strained cells' levels (r2SCAN, without spin-orbit coupling) run on Co2Si-type Sr2Ge finished: deformation potential constant E1 for electrons = 2.4 eV